DFT results

Within HSE06, ZnGaPS (Pmn2₁) is found to have a mean atomic volume of 20.2 A^3/atom. Within r²SCAN+rVV10, Na₂Zn₂AsP (P-6m2) is found to have a mean atomic volume of 20.4 A^3/atom. Within rev-vdW-DF2, W2N3H (P63/mmc) is found to have a mean atomic volume of 9.4 A^3/atom. Within PBEsol, Sc2WO6 (P212121) is found to have a mean atomic volume of 11.2 A^3/atom.